formula, space group, system, functional, remark, result
AgCu2RbSeTe, Cm, -, MACE-MPA-0 (machine-learned potential), -, transverse wave speed c_T in a polycrystalline solid 1.228 km/s; Θ_D (elastic) 128.6 K
Al4Cu2Ir, Cmmm, -, DFT-r2SCAN, -, ΔH_f -0.53 eV/atom
MgNi2Zn3, P6/mmm, on the lattice of MgPd2Zn3, rev-vdW-DF2, -, magnetization M 0.00 μB per atom
Al2W, Cmcm, -, DFT-r2SCAN, -, mean atomic volume 15.0 A^3/atom
Pd3Ag3Sn2, P-6m2, -, DFT-r2SCAN, -, phonon contribution to the basal-plane electrical resistivity at 300 K 20.53 micro-ohm cm; c-axis resistivity due to electron-phonon scattering at 300 K 11.33 micro-ohm cm; λ_ep 0.379; electron mean free path (EMFP) at 300 K 8.105 nm
GaLi2O4Sc, I-4, -, DFT-PBEsol, -, electron band mass 0.54 mₑ
Cs2CdZrO4, I-4, -, DFT-r2SCAN, -, mass density 5.075 g/cm3; mean nearest-neighbour distance 2.272 angstrom; lattice parameter a 6.354 angstrom; lattice parameter c 8.645 angstrom; average distance d_avg from Cs to the 4 nearest atoms 3.073 angstrom
CaAu2Se2, P-3m1, -, DFT-PBEsol, -, ΔH_f -0.64 eV/atom
HfNb2TiC4, P2/m, -, PET-OMat-S (machine-learned potential), -, lowest zone-centre optic mode frequency (negative when imaginary) 139.2 cm^-1
Ru (elemental ruthenium), R-3m, -, PBEsol+DMFT, -, largest local d moment surviving at long times in the paramagnet 0.072 μB; maximum short-time (τ = 0) d-shell moment 1.593 μB; quasiparticle mass enhancement factor m*/m_b 1.190
O6PbRuTe, P312, ε_biax = +2% in the (0001) plane, SOGGA, -, magnetization M 0.22 μB per atom
Co2FeIn4, I4/mmm, -, DFT-r2SCAN, "doubtful: the run may have ended in a false, metastable or unconverged electronic or spin state", magnetization M 0.65 μB per atom
CdHg2Te5Zn2, R3m, at the lattice parameters of MgHg2Zn2Te5, PET-MAD-S 1.6 (machine-learned potential), -, lowest zone-centre optic mode frequency (negative when imaginary) 19.01 cm^-1
Li7O6Ta, R3, +2.4% uniaxial deformation along [0001], GW (G0W0 from PBE), -, calculated energy band gap 6.67 eV
hR24-tungsten triboride, -, -, DFT-PBEsol, -, mean atomic volume 9.1 A^3/atom
BeGeNa2S2Se2, C2, -, PET-MAD-S 1.6 (machine-learned potential), -, ΔH_f -0.99 eV/atom